Formula & Symmetry & System & Method & Remark & Specific surface energy [J/m^2] & experiment \\
\hline
ZnSe & R3m & (11-20) surface, 4.0 Å film & r2SCAN+D4+SOC & doubtful: it includes the strain energy of another functional's geometry & 0.4 & ZnSe (F-43m): surface energy = 0.6 J/m² ((110) face, fracture energy, fracture experiments) \\
Cu$_{2}$SnP$_{2}$(10-11) & P-3m1, trigonal & 5.9 Å thin film & SOGGA & doubtful: it includes the strain energy of another functional's geometry & 0.6 & - \\
rhombohedral ScCuO$_{2}$(11-20) & - & 8.0 Å thin film & LDA & doubtful: it includes the strain energy of another functional's geometry & 1.4 & - \\
B2 RhGa(110) & - & 10.6 Å thin film & GAM & doubtful: it includes the strain energy of another functional's geometry & 1.5 & - \\
Ca2NiCuSn4 & Amm2 & (010) surface, 6.5 Å film & GGA-PBEsol & doubtful: the cell's symmetry or starting geometry may have kept it from a lower structure & 0.8 & - \\
Ca$_{2}$Ag$_{3}$In$_{2}$(001) & C2/m, monoclinic & 19.6 Å thin film & GGA-PBEsol & - & 1.0 & - \\
AlSnS$_{2}$(100) & I4/mcm, tetragonal & 15.6 Å thin film & HSE & doubtful: it includes the strain energy of another functional's geometry & 0.1 & - \\
RbAuTe(11-20) & P6$_{3}$/mmc, hexagonal & 4.7 Å thin film & r²SCAN & - & 0.2 & - \\